DFT results

| Formula | Space group | System | Theory | Remark | Result |
|---|---|---|---|---|---|
| Ag₃PTe₂S₂ | Pc, monoclinic | - | LDA | doubtful: it includes the strain energy of another functional's geometry | ΔH_mix relative to Ag₃PS₄ (Pmn21) and Ag₃PTe₄ (Pmn21) 27.81 meV per atom |
| B2 VRu | - | vanadium-site La (La_V), 1 of 16 replaced | r²SCAN | - | energy of substitution 2.64 eV |
| Rh₃Cu₂Ag₂ | Cmcm, orthorhombic | - | PBEsol | - | net spin moment 0.04 μB/atom |
| YInZnS₃ | Cmcm, orthorhombic | Zn-site Cd (Cd_Zn), 1 of 6 replaced | r²SCAN | - | unit-cell edge length a 3.972 Å; cell parameter along the b axis 14.06 Å; lattice parameter c 10.59 Å; ⟨dNN⟩ (dopant site, 4-fold coordination) 2.540 Å; change in average atomic volume 0.556 % |